monoclinic Sn3GeO8 [C2/m], +1.5% equibiaxial strain in (010) by PET-OMat-S (machine-learned potential) -> average volume per atom 12.1 A^3/atom
Ge2ZnO3 [C2/m] by LAK -> average volume per atom 14.1 A^3/atom